Simulation summary

At the hybrid DFT (HSE06) level, the Σ25 (534)[11-2] symmetric tilt grain boundary in diamond-cubic Si (remark: from thin grains and few k-points, so it can be tenths of an eV off) shows a theoretical band gap of 1.37 eV, a highest occupied level minus bulk valence band maximum of 0.03 eV and a lowest unoccupied state relative to the bulk CB minimum of 0.26 eV.